formula & system & functional & remark & result \\
\hline
an O vacancy with added N near the interface of amorphous Al2O3 on amorphous InGa3Zn2O8 & 2.6 Å into the amorphous InGa3Zn2O8 from interface 1 & r2SCAN meta-GGA & one site in one model; the glass itself may hold the carrier; the same calculation in HSE06 missed its lab check & trap energy E$_T$ − E$_V$ for the +1/-1 transition, with respect to the a-InGa$_3$Zn$_2$O$_8$ valence band 1.41 eV \\
amorphous Ga-Zn oxide (Ga:Zn = 1:5) & Zn atom (bonded to 4 O; 3.79 Å from the defect) at an O vacancy (charge 0; the missing O was bonded to 1 Ga and 2 Zn; nearest metals Ga at 1.6 Å, Zn at 1.6 Å, Zn at 1.7 Å, Zn at 3.2 Å and Ga at 3.3 Å) & r2SCAN meta-GGA & such values missed their lab check; a learned potential made the glass & ⁶⁷Zn NQCC (C_Q) -6.1 MHz; electric-field-gradient (EFG) asymmetry η 0.63 \\
hydroxylated m-ZrO$_2$($\bar{1}$11) with 4.5 × 10¹⁴ bridging OH/cm² & reaction [C2H3O2]* + Zr(NMe2)4 → NMe2* + [C2H3O2]Zr(NMe2)3* (Zr(NMe2)4 = tetrakis(dimethylamido)zirconium) at a full inhibitor layer of acetic acid (bound by AcOH + OH* → C2H3O2* + H2O; 4.5 per nm²), less one molecule per cell,, cell footprint 1.33 nm² & rev-vdW-DF2//r²SCAN+rVV10 & not checked against measurements; from a constrained structure, not a true saddle; the constraint may raise the top & apparent activation energy relative to the separated reactants 0.40 eV; activation barrier from the adsorbed state 1.23 eV \\
amorphous sp²-bonded BN & one N2 molecule, at one cell's lowest site, centred 3.23 Å from the nearest atom of the undisturbed glass, closest contact N to B 3.07 Å, at rest & r²SCAN+rVV10 & the glass is a bond-switching model; for the intact gas, which may also react with the glass & highest harmonic frequency of the guest (host atoms fixed) 2480 cm^-1; 2nd highest harmonic eigenfrequency of the guest with the glass immobilised 110 cm^-1; guest harm. vib. freq. (3rd highest, glass fixed) 100 cm^-1; 4th highest harmonic frequency of the guest (host atoms fixed) 80 cm^-1; 5th highest harmonic frequency of the guest (host atoms fixed) 50 cm^-1; 6th highest harmonic frequency of the guest (host atoms fixed) 40 cm^-1 \\
pristine a-InGaZnO$_4$ after adsorption of 3.4 H/nm² & reaction 1/2 H2(g) → H(surface), simulation cell with a 1.16 nm² cross-section parallel to the surface & rev-vdW-DF2//r²SCAN+rVV10 & not checked against measurements; a rebuilt layer, which a real surface needn't reach; one patch of a glass that a learned potential made & coverage-averaged reaction energy, 0 → this coverage -0.84 eV \\
rock salt Zn0.67Mg0.33O with Sr on 8.33% of the cation sites & stress-free, one quasi-random Zn28Mg16Sr4O48 cell & DFT-LDA & not checked against measurements & unit-cell edge length a 4.283 Å \\
fluorine-passivated Si(100)-2×1 surface with one fluorine atom on each dimer atom & etch step (*Si)2(*SiF)SiF + HF(g) → (*Si)(*SiF)SiF2 + *SiH (HF breaking the Si-Si back bond; biaxially strained by +2%), computational cell spanning 1.23 nm² in the surface plane & r²SCAN+rVV10 & not checked against measurements & pre-reaction adsorption energy (negative = favorable) -0.43 eV; ΔE$_{rxn}$ from isolated reactants to product -0.91 eV \\
a-In–Ga–Zn–O with cation ratio In:Ga:Zn = 2:1:1 & O atom (bonded to 2 In and 1 Ga; 2.68 Å from the defect) at interstitial H (charge -1; as H on metal; nearest metals Zn at 1.6 Å, In at 2.0 Å, In at 2.4 Å, Zn at 2.8 Å and Ga at 3.7 Å) & r2SCAN meta-GGA & not checked against measurements; a learned potential made the glass; usually not the lowest form at this charge; includes a lasting rearrangement of the glass; without the cell's charged background, about 0.2 eV higher per unit of positive charge; with the core hole its sign may differ & initial-state oxygen 1s core-electron binding energy minus its mean value in the film without defects -0.66 eV; initial-state O 1s core-level binding energy shift relative to the same atom in the defect-free structure -0.03 eV \\